crystal	symmetry	functional	volume [Å³/atom]
WAlN2	P3m1	AM05	11.0